| Formula | System | Method | Remark | log10(k/s⁻¹) for barrier crossing from the adsorbed state at 25 °C | log10(k/s⁻¹) for barrier crossing from the adsorbed state at 250 °C | log10(k/s⁻¹) for barrier crossing from the adsorbed state at 600 °C |
|---|---|---|---|---|---|---|
| slab of Si(111) in which every first-layer atom is bonded to one CH3 | etch step (*Si)3Si(CH3) + HF(g) + HF(g) → (*Si)2SiF(CH3) + *SiH + HF(g) (HF breaking the Si-Si back bond, with a second HF as the proton's relay), supercell cross-section 1.15 nm² | transition-state theory on HSE06-D3(BJ)//r²SCAN+rVV10 with a CCSD(T) cluster correction | r2SCAN+rVV10 missed its lab check on barriers | -25.2 | -10.4 | -2.6 |